First-principles data

PBEsol predicts that ordered PdTe₀.₅Se₁.₅ (space group #4) (+0.5% uniaxial deformation along [001]) has a volume of 20.4 Å³ per atom.
PBEsol+D3(BJ) gives Ga5Al3P4As4 (space group R3m) (+2% biaxial strain in the (10-10) plane) an electron effective mass of 0.09 m₀.
Tersoff (force field) gives GeSi3 (space group C2/m) a volume of 20.6 Å³ per atom.
LDA gives a 2D sheet of CrCl₃ an ionisation energy of 6.56 eV.
PBEsol gives A15 Mo3Si (space group Pm-3n) (+1.5% shear strain between [110] and [001]) (remark: doubtful) a N(E) within ~0.2 eV of EF of 0.490 states/eV per atom.
r2SCAN gives Cu₄Pt (space group #166) a volume of 12.5 Å³ per atom.
GFN1-xTB (tight binding) predicts that Ti₂ZrHfSe₈ (space group #25) ((001) biaxial strain, ε∥ = +2%, ε⊥ = 0) (remark: doubtful: the average over energy may be far from the value at the Fermi level itself, and can even change the other way) has a N(E) within ~0.4 eV of EF of 0.965 states/eV per atom.
LDA predicts that Al₃FeY₂ (space group #166) has a total magnetic moment per atom of 0.31 μB/atom.
PW91 predicts that PbFCl-type ZrOS has a calculated Eg (direct) of 0.721 eV.
B3LYP gives AlGaSc₂O₆ (space group #187) (-2.25% uniaxial deformation along [11̄00]) a calculated E_gap of 5.38 eV.
LDA predicts that LiOH (space group #129) (under biaxial strain of -1% in the (001) plane) has an electron effective mass of 0.68 m₀.
B3LYP gives GaIn₃Te₂Se₂ (space group #156) (under biaxial strain of +2% in the (0001) plane) (remark: doubtful: the step to a band edge, which was taken from another method's bands, may not hold here) a calculated Eg (direct) of 0.370 eV.